Computed values

r²SCAN+D3(BJ) run on Al₂InSe₃ (C2/m) (remark: without LO-TO splitting) finished: highest-frequency Γ mode without LO–TO splitting = 446 cm^-1
DFT-HSE06 run on Zn₂PdBaSi (I4mm), +1.5% shear strain between [110] and [001] finished: lowest zone-center optical phonon frequency (negative if imaginary) = 83.32 cm^-1